* Hf3Zn3N (space group Fd-3m), S substituting for N, 1 in 4: DFT-r2SCAN energy of substitution 1.6 eV
* ZrSnTe4 (space group Imma), neutral Sn-on-Te antisite (next to 1 Sn and 2 Zr), 24-atom cell, from the pure elements: r²SCAN+SOC (remark: doubtful: it includes the strain energy of another functional's geometry) E_f 1.0 eV